detailed balance with unit sticking on r2SCAN+rVV10//rev-vdW-DF2 gives MoOCl3 on the (321) surface of molybdenum (remark: the same calculation in rev-vdW-DF2 missed its lab check on binding energies; some starts fell apart, so it may be short-lived) a desorption rate constant at 200 °C, log10(k/s⁻¹) of -54.1, a desorption rate constant at 300 °C, log10(k/s⁻¹) of -41.3 and a desorption rate constant at 400 °C, log10(k/s⁻¹) of -32.4.